Crystal, Case, Method, Remark, Result
gaseous CH2CH2CH2CH2CH2CH2SH, -, ωB97M-V//ωB97X-D3(BJ), not checked against measurements, AEA with rearrangement upon electron attachment 2.57 eV
gaseous RuCpH(CO)2, name: dicarbonyl(cyclopentadienyl)hydridoruthenium, ωB97M-V//ωB97X-D3(BJ), not checked against measurements; the ion is at best metastable; a dipole-bound anion wouldn't show in this basis, adiabatic electron affinity EA_ad -0.07 eV
gaseous Cu(acac)(OH2), name: (acetylacetonato)(aqua)copper, PBE0-D3(BJ)//ωB97X-D3(BJ), not checked against measurements, adiabatic electron affinity for forming the anion as weakly bound fragments 0.23 eV; anion vertical detachment energy (anion consists of loosely bound fragments) 1.30 eV
gaseous CH2FCF3, "name: 1,1,1,2-tetrafluoroethane", ωB97M-V//ωB97X-D3(BJ), not checked against measurements; the ion is at best metastable, adiabatic electron affinity (anion strongly elongated) -0.58 eV; anion VDE (highly stretched anion) 2.79 eV